{"compound": "hydroxylated monoclinic HfO2(-111) with terminal and bridging OH densities of 2.3 and 2.3 nm⁻² respectively", "system": "band of the symmetric C-O stretch of O bonded to C and Hf (mixed with the C-C stretch of C bonded to C and two O; one mode per cell) at the reacting site after the step OH* + CF3COOH → O2CCF3* + H2O, 1.3 nm² supercell", "method": "r2SCAN+rVV10", "remark": "such values missed their lab check in r2SCAN+rVV10; the product may have lower forms", "harmonic frequency [cm^-1]": 1462, "ν̃_harm with H replaced by ²H [cm^-1]": 1462}